DFT results

We ran r²SCAN with HSE06 band edges on a Li atom occupying a Mg lattice site in MgTeO4 (P2/c, no. 13) (remark: further charges may be stable) and found that its PL FWHM (300 K, electron capture, initial charge 0) is 0.69 eV.
When a Sb atom occupying a Ge lattice site in Ba2ZnGe2O7 (P-421m, no. 113) is calculated with r²SCAN with HSE06 band edges, the 300 K emission peak width (FWHM) for capture of a VBM hole by the 0 charge state is 0.78 eV.
When a Ta antisite on the Sc site in wolframite-type ScTaO4 is calculated with DD-RSH-CAM, the 300 K emission peak width (FWHM) for capture of a VBM hole by the +1 charge state is 0.74 eV.
We ran r²SCAN with HSE06 band edges on Nb on Sn's site in rutile SnO2 (P42/mnm) (remark: further charges may be stable) and found that its 300 K emission peak width (FWHM) for capture of a VBM hole by the 0 charge state is 0.58 eV.